Experiment gives Zr5Si4 (P41212) a density of 5.682 g/cm³ (X-ray).
Task: estimate the r²SCAN result for Zr5Si4 [Pnma, #62].
Answer: density 5.66 g/cm3, cohesive energy Ec 6.18 eV/atom and electronic density of states at the Fermi level N(EF) 0.432 per eV per atom

Task: estimate the r2SCAN+rVV10 result for Sb2F7 [P21/m, #11].
Answer: bulk modulus 26 GPa

Task: estimate the the RPA on two polymorphs result for CaFe2O4-type Al2MgO4.
Answer: RPA correction to the energy difference E − E_start 0.0 meV atom⁻¹ and ΔE_RPA relative to the initial structure 0.0 meV atom⁻¹

Task: estimate the the learned potential PET-MAD, at its own relaxed structure and not DFT's result for AuCaAs [P-6m2, #187].
Answer: V0 (MLIP-relaxed structure) 22.79 Å3/atom, E_f (MLIP energies, MLIP-relaxed geometries) -0.945 eV/atom and MLIP energy above competing phases (MLIP-relaxed structures) 35 meV atom⁻¹

Task: estimate the PET-MAD, harmonic, on a structure that the potential relaxed and DFT didn't result for Ir5Ta3Sc2 [P21/m, #11].
Answer: MLIP-predicted lowest ω_opt(Γ) (< 0 if imaginary) 12 cm-1, highest Γ-point phonon frequency without LO-TO splitting (machine-learning potential) 309 cm-1, lowest vibrational wavenumber among modes that double the unit cell (machine-learned force field, negative when imaginary) 5 cm-1, largest imaginary phonon frequency from a machine-learning potential (given as negative, 0 if none) 0 cm-1, maximum phonon frequency (machine-learning potential) 349 cm-1 and mean phonon frequency ⟨ω⟩ (MLIP) 145 cm-1

Task: estimate the r2SCAN+DMFT at 600 K with a fixed double counting result for K7Ti7SbTe13 [R3] (double counting: fixed, bands: r2scan, kelvin: 600).
Answer: magnetic-ion contribution to the states at the poorer edge of the DMFT gap (0 if there is no gap or a wide band sets it) 0.00 %

Q: What does r²SCAN give for ReCs2F6 [P-3m1, #164]?
A: The atomic volume is 19 Å3/atom.

Q: What does r2SCAN+D4 give for W26S53 [Pm, #6]?
A: The formation energy from the elements is -0.9 eV/atom.